compound  symmetry  functional  average volume per atom [A^3/atom]
hexagonal BaPdAs  P-6m2, no. 187  r2SCAN-L  26
tetragonal Li₂ClBr  I-42d, no. 122  r2SCAN  23